| crystal | symmetry | system | theory | result |
|---|---|---|---|---|
| LaOSn | No. 129 | (100) face, terminated by half a plane of LaOSn over LaOSn | r2SCAN meta-GGA | outer atoms move out from slab middle (La) -0.12 Å; outer atoms move out from slab middle (Sn) -0.58 Å; outer atoms move out from slab middle (O) 0.00 Å |
| AgAlTe1.792S0.208 | No. 122 | random mixed crystal | HSE06 hybrid DFT | computed band gap with spin-orbit coupling 1.91 eV; computed gap bowing 2.01 eV; bowing with spin-orbit coupling 1.92 eV |